SevenNet-l3i5 (machine-learned potential) predicts that tetragonal RbCs2F3 [I4/mmm, no. 139] has an isotropic shear modulus μ (Hill approximation) of 10.95 GPa, an isotropic Young's modulus in the Voigt–Reuss–Hill (VRH) scheme of 27.86 GPa, an elastic tensor component C11 of 35.33 GPa, an elastic tensor component C12 of 15.80 GPa, an elastic tensor component C13 of 11.44 GPa and an elastic tensor component C33 of 36.16 GPa. PET-OMAD-S (machine-learned potential) gives Sc3Ga3WO12 [R3] an isotropic shear modulus μ (Hill approximation) of 46.26 GPa, an isotropic Young's modulus in the Voigt–Reuss–Hill (VRH) scheme of 125.3 GPa, an elastic tensor component C11 of 187.1 GPa, an elastic tensor component C12 of 92.24 GPa, an elastic tensor component C13 of 119.6 GPa and an elastic tensor component C33 of 309.7 GPa. PET-MAD-S 1.6 (machine-learned potential) predicts that TaTiMo2 [P2/m] has an isotropic shear modulus μ (Hill approximation) of 54.46 GPa, an isotropic Young's modulus in the Voigt–Reuss–Hill (VRH) scheme of 146.8 GPa, a Poisson's ratio (Hill) of 0.347, a longitudinal acoustic velocity (polycrystalline average) of 4.673 km/s, a shear sound speed (polycrystalline) of 2.260 km/s and a ΘD (elastic) of 297.8 K. LDA predicts that orthorhombic GaInPSb [Pmm2, no. 25] has an isotropic shear modulus μ (Hill approximation) of 32.19 GPa, an isotropic Young's modulus in the Voigt–Reuss–Hill (VRH) scheme of 82.27 GPa, a Poisson's ratio (Hill) of 0.278, a HV (empirical estimate) of 4.860 GPa, a longitudinal acoustic velocity (polycrystalline average) of 4.428 km/s and a shear sound speed (polycrystalline) of 2.456 km/s. PET-OMat-S (machine-learned potential) predicts that tetragonal InScN2 [P4/mmm, no. 123] has an isotropic shear modulus μ (Hill approximation) of 111.2 GPa, an isotropic Young's modulus in the Voigt–Reuss–Hill (VRH) scheme of 275.9 GPa, an elastic tensor component C11 of 356.8 GPa, an elastic tensor component C12 of 66.43 GPa, an elastic tensor component C13 of 119.5 GPa and an elastic tensor component C33 of 271.6 GPa. optB88-vdW predicts that SnO [Fm-3m] has an isotropic shear modulus μ (Hill approximation) of 29.27 GPa, an isotropic Young's modulus in the Voigt–Reuss–Hill (VRH) scheme of 79.10 GPa and a relative total energy (P4/nmm phase taken as zero) of 423.9 meV/atom. MACE-MPA-0 (machine-learned potential) gives tetragonal Pt2Co3Mn5 [P4/mmm, no. 123] an isotropic shear modulus μ (Hill approximation) of 81.22 GPa, an isotropic Young's modulus in the Voigt–Reuss–Hill (VRH) scheme of 212.4 GPa, an elastic tensor component C11 of 249.7 GPa, an elastic tensor component C12 of 123.3 GPa, an elastic tensor component C13 of 168.9 GPa and an elastic tensor component C33 of 245.8 GPa. PET-OMat-S (machine-learned potential) predicts that orthorhombic Ni2Pt2Fe3Mn [Pmmm, no. 47] has an isotropic shear modulus μ (Hill approximation) of 74.97 GPa, an isotropic Young's modulus in the Voigt–Reuss–Hill (VRH) scheme of 187.8 GPa, a Poisson's ratio (Hill) of 0.252, a longitudinal acoustic velocity (polycrystalline average) of 4.375 km/s, a shear sound speed (polycrystalline) of 2.518 km/s and a ΘD (elastic) of 355.8 K. PET-OMAD-S (machine-learned potential) gives rhombohedral Al2Zr5C3 [R-3m, no. 166] an isotropic shear modulus μ (Hill approximation) of 83.34 GPa, an isotropic Young's modulus in the Voigt–Reuss–Hill (VRH) scheme of 204.2 GPa, an elastic tensor component C11 of 251.3 GPa, an elastic tensor component C12 of 75.38 GPa, an elastic tensor component C13 of 67.64 GPa and an elastic tensor component C33 of 198.1 GPa. MACE-MPA-0 (machine-learned potential) gives B1 ZnO an isotropic shear modulus μ (Hill approximation) of 67.04 GPa, an isotropic Young's modulus in the Voigt–Reuss–Hill (VRH) scheme of 179.2 GPa, an elastic tensor component C11 of 241.7 GPa, an elastic tensor component C12 of 153.1 GPa, an elastic tensor component C44 of 88.50 GPa and a Poisson's ratio (Hill) of 0.337. Experiment gives ZnO (P63mc) a shear modulus of 47 GPa. Experiment gives ZnO (hexagonal, P63mc) a Young's modulus of 122 GPa (polycrystal, 293 K). Experiment gives ZnO (zincite, P63mc) a Poisson's ratio of 0.357 (polycrystal, 298 K, 99% dense, ultrasonic interferometry). PET-OMat-S (machine-learned potential) predicts that orthorhombic Ni3Pt3Fe2 [Pmmm, no. 47] has an isotropic shear modulus μ (Hill approximation) of 91.84 GPa and an isotropic Young's modulus in the Voigt–Reuss–Hill (VRH) scheme of 222.2 GPa. PET-OMat-S (machine-learned potential) gives L12 PtNi3 an isotropic shear modulus μ (Hill approximation) of 89.01 GPa, an isotropic Young's modulus in the Voigt–Reuss–Hill (VRH) scheme of 233.5 GPa, an elastic tensor component C11 of 284.1 GPa, an elastic tensor component C12 of 168.0 GPa, an elastic tensor component C44 of 118.5 GPa and a Poisson's ratio (Hill) of 0.312. r²SCAN predicts that marcasite-type RuAs2 [Pnnm] has an isotropic shear modulus μ (Hill approximation) of 118.6 GPa, an isotropic Young's modulus in the Voigt–Reuss–Hill (VRH) scheme of 286.0 GPa, a Poisson's ratio (Hill) of 0.206, a longitudinal acoustic velocity (polycrystalline average) of 6.237 km/s and a shear sound speed (polycrystalline) of 3.796 km/s. PET-OMat-S (machine-learned potential) predicts that rhombohedral BAlAsSb [R3m, no. 160] has an isotropic shear modulus μ (Hill approximation) of 51.41 GPa, an isotropic Young's modulus in the Voigt–Reuss–Hill (VRH) scheme of 125.9 GPa, an elastic tensor component C11 of 146.8 GPa, an elastic tensor component C12 of 40.03 GPa, an elastic tensor component C13 of 33.05 GPa and an elastic tensor component C33 of 180.5 GPa. PET-OMat-S (machine-learned potential) predicts that tetragonal AlIn7P8 [P-42m, no. 111] has an isotropic shear modulus μ (Hill approximation) of 32.90 GPa, an isotropic Young's modulus in the Voigt–Reuss–Hill (VRH) scheme of 83.72 GPa, an elastic tensor component C11 of 90.05 GPa, an elastic tensor component C12 of 46.88 GPa, an elastic tensor component C13 of 46.83 GPa and an elastic tensor component C33 of 90.20 GPa. GFN1-xTB (tight binding) predicts that trigonal GeSi5 [P3m1, no. 156] has an isotropic shear modulus μ (Hill approximation) of 44.23 GPa, an isotropic Young's modulus in the Voigt–Reuss–Hill (VRH) scheme of 112.7 GPa, an elastic tensor component C11 of 149.0 GPa, an elastic tensor component C12 of 53.99 GPa, an elastic tensor component C13 of 46.23 GPa and an elastic tensor component C33 of 156.2 GPa.